First-principles data

Formula & Symmetry & Method & Density [g/cm³] & Energy above competing phases [meV/atom] & Cohesive energy [eV/atom] \\
\hline
trigonal potassium nickel carbide (K2NiC2) & P-3m1, trigonal & DFT (r2SCAN) & 2.40 & 81 & 4.26 \\